Task: estimate the optB88-vdW result for Sn3Ge3S2Se2Te2 (space group Cm, monoclinic).
Answer: volume per atom 27.5 Å3/atom